hexagonal LaMgAl4 [#191]
functional: r2SCAN meta-GGA
Drude plasma frequency: 4.38 eV
root-mean-square Fermi velocity: 6.44 ×10⁵ m/s
electrical resistivity times electron MFP: 17.9 ×10⁻¹⁶ Ω m²
lowest free-carrier plasma energy: 2.34 eV
maximum plasma frequency: 5.10 eV
resistivity × MFP along the best axis: 13.5 ×10⁻¹⁶ Ω m²

La2FeSn4 [Amm2]
functional: r2SCAN meta-GGA
Drude plasma frequency: 2.01 eV
root-mean-square Fermi velocity: 3.06 ×10⁵ m/s
electrical resistivity times electron MFP: 40.5 ×10⁻¹⁶ Ω m²
lowest free-carrier plasma energy: 1.35 eV
maximum plasma frequency: 2.90 eV
resistivity × MFP along the best axis: 21.0 ×10⁻¹⁶ Ω m²

rhombohedral CaPd6Al12 [#166]
functional: r2SCAN meta-GGA
Drude plasma frequency: 2.16 eV
root-mean-square Fermi velocity: 3.66 ×10⁵ m/s
electrical resistivity times electron MFP: 44.8 ×10⁻¹⁶ Ω m²
lowest free-carrier plasma energy: 2.10 eV
maximum plasma frequency: 2.27 eV
resistivity × MFP along the best axis: 40.7 ×10⁻¹⁶ Ω m²

rhombohedral La6CoIr2Pd [#146]
functional: r2SCAN meta-GGA
Drude plasma frequency: 2.17 eV
root-mean-square Fermi velocity: 2.70 ×10⁵ m/s
electrical resistivity times electron MFP: 30.3 ×10⁻¹⁶ Ω m²
lowest free-carrier plasma energy: 2.08 eV
maximum plasma frequency: 2.34 eV
resistivity × MFP along the best axis: 27.0 ×10⁻¹⁶ Ω m²